DFT-r2SCAN predicts that monoclinic P4 Ti7 (space group C2/m) has a mean Bader basin volume V_Bader of Ti of 11.2 Å³ and a mean Bader basin volume V_Bader of P of 21.1 Å³.
DFT-r2SCAN predicts that orthorhombic Be1 F3 Rb1 (space group P2_12_12_1) has a mean Bader basin volume V_Bader of Rb of 26.6 Å³, a mean Bader basin volume V_Bader of Be of 1.3 Å³ and a mean Bader basin volume V_Bader of F of 16.7 Å³.